1. Sc2Cu3Al5 (Cmc21): DFT-PBEsol shear elastic modulus 57 GPa, Young modulus 145 GPa